Computed values

With HSE12s, we obtain for the point defect Ti_In (4-fold site) in Pt3In7 [#229] (sublattice concentration 1/28) an electronic density of states near the Fermi level (within about 0.4 eV) of 0.268 states/eV per atom.